Simulation summary

- KAgF$_5$ (space group C2/m): r²SCAN+D3(BJ) density of states within about 0.2 eV of the Fermi level 0.071 states/eV per atom
- Y$_3$NiGa$_3$Si$_2$ (10$\bar{1}$0) (space group P$\bar{6}$2m), 5.9 Å film: r²SCAN+rVV10 density of states within about 0.2 eV of the Fermi level 0.298 states/eV per atom
- Au$_2$Ga$_5$, slab cut parallel to the (001) plane, about 10 Å thick (on the ordered crystal's own axes), with Ag for the outermost Au: LDA density of states within about 0.2 eV of the Fermi level 0.351 states/eV per atom
- BaRh$_2$GeP (1 0 0) (space group I4mm), 8.0 Å film: HSE06 density of states within about 0.2 eV of the Fermi level 0.324 states/eV per atom
- Hf2IrSi2 (space group P4/mbm), (100) surface, 6.2 Å film: r²SCAN+SOC density of states within about 0.2 eV of the Fermi level 0.606 states/eV per atom
- LaScPd$_2$Ga$_2$, slab cut parallel to the (10$\bar{1}$0) plane, about 12 Å thick, with Zn for the outermost Ga: HSE06 density of states within about 0.2 eV of the Fermi level 0.479 states/eV per atom
- Mg2PtPd3 (space group Cmmm), (010) surface, 12.1 Å film: r2SCAN (remark: doubtful) density of states within about 0.2 eV of the Fermi level 0.504 states/eV per atom
- La$_2$PdAgGe$_2$ (space group P$\bar{6}$m2): rMS-RPBEl density of states within about 0.2 eV of the Fermi level 0.593 states/eV per atom
- Mg$_4$Sc$_3$Ag (1 1 0) (space group P4/mmm), 7.4 Å film: r²SCAN+SOC density of states within about 0.2 eV of the Fermi level 1.074 states/eV per atom
- CaY$_2$O$_2$ (space group I4/mmm): BEEF-vdW density of states within about 0.2 eV of the Fermi level 0.612 states/eV per atom
- Fe$_2$Ni$_7$ (0001) (space group P$\bar{3}$1m), 18.1 Å film: HSE06 (remark: doubtful: the cells may be in different spin or electronic states, so their differences needn't come from the stated change) density of states within about 0.2 eV of the Fermi level 0.362 states/eV per atom, spin polarisation near the Fermi level -39.82 %
- La$_4$CoTe$_2$ (space group I4/mmm): r2SCAN density of states within about 0.2 eV of the Fermi level 0.728 states/eV per atom
- Nb$_3$Si$_2$ (1 0 0) (space group P4/mbm), 13.4 Å film: r²SCAN+SOC density of states within about 0.2 eV of the Fermi level 0.610 states/eV per atom
- MgSn$_2$ (space group C2/m): BLYP density of states within about 0.2 eV of the Fermi level 0.399 states/eV per atom
- NiTa$_2$S$_6$ (space group C2/m), ultrathin sheet, 1 layer: r²SCAN+D3(BJ) density of states within about 0.2 eV of the Fermi level 0.133 states/eV per atom
- NbRhCoGa (1 1 0) (space group F$\bar{4}$3m), 4.3 Å film: HSE06 density of states within about 0.2 eV of the Fermi level 0.299 states/eV per atom, spin polarisation near the Fermi level 10.25 %, largest spin moment on one atom 1.602 μB
- CrIr (1 0 1) (space group P4/mmm), 4.3 Å film: r2SCAN (remark: doubtful: the cells may be in different spin or electronic states, so their differences needn't come from the stated change) density of states within about 0.2 eV of the Fermi level 0.956 states/eV per atom
- La$_5$Au (1 1 0) (space group P4/mmm), 5.3 Å film: PBEsol density of states within about 0.2 eV of the Fermi level 1.741 states/eV per atom
- WPtNi$_2$ (1 0 0) (space group I$\bar{4}$m2), 5.5 Å film: PBEsol density of states within about 0.2 eV of the Fermi level 1.025 states/eV per atom
- Ti$_2$Zn$_5$Si (1 0 0) (space group Pbam), 8.2 Å film: PBEsol density of states within about 0.2 eV of the Fermi level 0.664 states/eV per atom
- TiTa2W8 (space group C2/m), (001) surface, 13.7 Å film: HSE06 density of states within about 0.2 eV of the Fermi level 0.528 states/eV per atom
- Ti$_2$Ru$_3$Ni$_2$Al$_3$ (1 0 0) (space group C2/m), 11.9 Å film: HSE06 density of states within about 0.2 eV of the Fermi level 0.434 states/eV per atom
- SrSnS2F (space group P4/nmm), (100) surface, 5.8 Å film: PBEsol density of states within about 0.2 eV of the Fermi level 0.360 states/eV per atom
- Sc$_3$Pt$_2$ (10$\bar{1}$0) (space group P$\bar{3}$m1), 15.7 Å film: SCAN+rVV10 density of states within about 0.2 eV of the Fermi level 0.735 states/eV per atom